r²SCAN predicts that Ba5Ga2Al3Pb in P-6m2 has a CIE 1976 lightness of 76, a CIE 1976 a* coordinate of 2, a b* coordinate in CIELAB colour space of 2 and a CIELAB chroma of 3.
r²SCAN predicts that Sc8NSe3S3 in R-3m has a CIE 1976 lightness of 74, a CIE 1976 a* coordinate of -3, a b* coordinate in CIELAB colour space of 22 and a CIELAB chroma of 22.